Computed values

With LAK with a full core hole on r2SCAN geometries, we obtain for an O atom (neighbours Ga at 1.94 Å (which has 5 O), In at 2.05 Å (4 O), In at 2.17 Å (6 O), In at 2.34 Å (6 O)) in amorphous indium gallium zinc oxide with an atomic ratio of In:Ga:Zn = 2:2:1 (no defects, quench #7, broadening = 1 eV, energy calibrated to expt. ZnO peak) (remark: such values missed their lab check; a learned potential made the glass) a X-ray absorption onset E_onset at the O K edge (0.25 Mb criterion) of 531.62 eV, a centre of gravity of the oxygen K-edge X-ray absorption spectrum over 528–548 eV of 538.40 eV, an energy of the 1st of 2 peaks in the oxygen K-edge X-ray absorption spectrum of 534.2 eV and an energy of the 2nd of 2 peaks in the O K-edge XANES of 538.0 eV.

Calculations on an O atom (neighbours Zn at 2.01 Å (which has 4 O), Zn at 2.01 Å (5 O), In at 2.09 Å (5 O), Zn at 2.10 Å (4 O)) in amorphous In-Zn-O with In:Zn = 1:3 (no defects, quench #6, broadening = 1 eV, energy calibrated to expt. ZnO peak) with r2SCAN with half a core hole (remark: such values missed their lab check; a learned potential made the glass) yield a X-ray absorption onset E_onset at the O K edge (0.25 Mb criterion) of 531.34 eV, a centre of gravity of the oxygen K-edge X-ray absorption spectrum over 528–548 eV of 538.75 eV, an energy of the 1st of 4 peaks in the oxygen K-edge X-ray absorption spectrum of 534.9 eV, an energy of the 2nd of 4 peaks in the O K-edge XANES of 536.7 eV, a position of the 3rd of 4 oxygen K-edge X-ray absorption peaks of 542.1 eV and an O K-edge XANES peak energy (peak 4 of 4) of 546.6 eV.

Calculations on an O atom (neighbours Ga at 1.80 Å (which has 4 O), Ga at 1.97 Å (5 O), Zn at 2.03 Å (4 O), Zn at 2.49 Å (5 O); 2.17 Å from the defect) at an O vacancy (charge +2; the missing O was bonded to 2 Ga and 2 Zn; nearest metals Ga at 2.1 Å, Zn at 2.2 Å, Zn at 2.5 Å, Ga at 2.6 Å and Ga at 3.4 Å) in amorphous indium gallium zinc oxide with an atomic ratio of In:Ga:Zn = 1:2:1 (broadening = 1 eV, energy calibrated to expt. ZnO peak) with LAK with a full core hole on r2SCAN geometries (remark: such values missed their lab check; a learned potential made the glass) yield a X-ray absorption onset E_onset at the O K edge (0.25 Mb criterion) of 531.88 eV, a centre of gravity of the oxygen K-edge X-ray absorption spectrum over 528–548 eV of 538.67 eV, an energy of the 1st of 3 peaks in the oxygen K-edge X-ray absorption spectrum of 534.8 eV, an energy of the 2nd of 3 peaks in the O K-edge XANES of 539.1 eV and a position of the 3rd of 3 oxygen K-edge X-ray absorption peaks of 544.1 eV.

Calculations on an O atom (neighbours Ga at 1.84 Å (which has 4 O), In at 2.04 Å (6 O), In at 2.28 Å (6 O)) in amorphous In-Ga-Zn oxide (In:Ga:Zn = 3:2:1) (defect-free, quenched sample 1, 1 eV broadening, energy scale calibrated to ZnO's measured peak) with LAK with a full core hole on r2SCAN geometries (remark: such values missed their lab check; a learned potential made the glass) yield a X-ray absorption onset E_onset at the O K edge (0.25 Mb criterion) of 531.64 eV, a centre of gravity of the oxygen K-edge X-ray absorption spectrum over 528–548 eV of 538.16 eV, an energy of the 1st of 2 peaks in the oxygen K-edge X-ray absorption spectrum of 534.3 eV and an energy of the 2nd of 2 peaks in the O K-edge XANES of 537.9 eV.

Calculations on an O atom (neighbours Ga at 1.85 Å (which has 4 O), In at 2.14 Å (5 O), In at 2.32 Å (6 O), In at 2.33 Å (6 O)) in amorphous In-Ga-O with In:Ga = 2:1 (no defects, quench #6, broadening = 1 eV, energy calibrated to expt. ZnO peak) with LAK with a full core hole on r2SCAN geometries (remark: such values missed their lab check; a learned potential made the glass) yield a X-ray absorption onset E_onset at the O K edge (0.25 Mb criterion) of 531.98 eV, a centre of gravity of the oxygen K-edge X-ray absorption spectrum over 528–548 eV of 538.46 eV, an energy of the 1st of 2 peaks in the oxygen K-edge X-ray absorption spectrum of 533.4 eV and an energy of the 2nd of 2 peaks in the O K-edge XANES of 538.8 eV.

Calculations on an O atom (neighbours Ga at 1.84 Å (which has 4 O), Ga at 1.97 Å (5 O), In at 2.15 Å (6 O)) in a-InGaZnO4 (cooling rate 3 K/ps) (no defects, quench #8, broadening = 1 eV, energy calibrated to expt. ZnO peak) with LAK with a full core hole on r2SCAN geometries (remark: such values missed their lab check; a learned potential made the glass) yield a X-ray absorption onset E_onset at the O K edge (0.25 Mb criterion) of 532.02 eV, a centre of gravity of the oxygen K-edge X-ray absorption spectrum over 528–548 eV of 538.81 eV, an energy of the 1st of 4 peaks in the oxygen K-edge X-ray absorption spectrum of 534.3 eV, an energy of the 2nd of 4 peaks in the O K-edge XANES of 537.0 eV, a position of the 3rd of 4 oxygen K-edge X-ray absorption peaks of 539.5 eV and an O K-edge XANES peak energy (peak 4 of 4) of 543.8 eV.

With r2SCAN with a full core hole, we obtain for an O atom (neighbours Ga at 1.84 Å (which has 5 O), Ga at 1.93 Å (5 O), Ga at 2.07 Å (5 O)) in amorphous In-Ga oxide (In:Ga = 1:2) (defect-free, quenched sample 1, 1 eV broadening, energy scale calibrated to ZnO's measured peak) (remark: such values missed their lab check; a learned potential made the glass) a X-ray absorption onset E_onset at the O K edge (0.25 Mb criterion) of 532.43 eV, a centre of gravity of the oxygen K-edge X-ray absorption spectrum over 528–548 eV of 538.73 eV, an energy of the 1st of 3 peaks in the oxygen K-edge X-ray absorption spectrum of 534.3 eV, an energy of the 2nd of 3 peaks in the O K-edge XANES of 537.2 eV and a position of the 3rd of 3 oxygen K-edge X-ray absorption peaks of 545.0 eV.

Calculations on an O atom (neighbours Ga at 1.85 Å (which has 4 O), Zn at 1.93 Å (4 O), Zn at 2.03 Å (4 O)) in amorphous In-Ga-Zn oxide (In:Ga:Zn = 1:3:6) (defect-free, quenched sample 8, 1 eV broadening, energy scale calibrated to ZnO's measured peak) with r2SCAN with half a core hole (remark: such values missed their lab check; a learned potential made the glass) yield a X-ray absorption onset E_onset at the O K edge (0.25 Mb criterion) of 531.95 eV, a centre of gravity of the oxygen K-edge X-ray absorption spectrum over 528–548 eV of 538.77 eV, an energy of the 1st of 3 peaks in the oxygen K-edge X-ray absorption spectrum of 534.2 eV, an energy of the 2nd of 3 peaks in the O K-edge XANES of 536.5 eV and a position of the 3rd of 3 oxygen K-edge X-ray absorption peaks of 546.8 eV.